Calculated properties

Formula; Symmetry; Functional; Remark; Theoretical lowest direct band-gap energy E_dir [eV]
hexagonal ZnHgTe2; P63mc; PBE0; doubtful: differences from other cells or methods may come from unequal k-meshes, smearings or other settings; 1.326